Crystal & Space group & Method & Bulk modulus K [GPa] \\
\hline
ZnGeCS & Pmm2 & PET-MAD-S 1.6 (machine-learned potential) & 106 \\